[PET-OMat-S (machine-learned potential)] Mg2Cd4S5Se in P3m1: lowest optical phonon at the zone centre (negative if imaginary) = 27.94 cm⁻¹
[HSE06@PBE] GeSiO4 in I4_1md: calculated band gap = 4.6 eV
[DFT-r2SCAN] LaYO3 in P3m1: calculated band gap = 4.5 eV
[DFT (LDA)] cubic Cu2Se: formation energy = 0.0 eV/atom; vs experiment: formation enthalpy -55 kJ/mol, or -0.19 eV/atom (α cubic)